TiSi2O6 in No. 5, -1% biaxial strain in the (100) plane; PBEsol; mean atomic volume 14.5 Å^3/atom
Re2SSeTe2 in No. 156; PBE+D3(BJ); mean atomic volume 20.5 Å^3/atom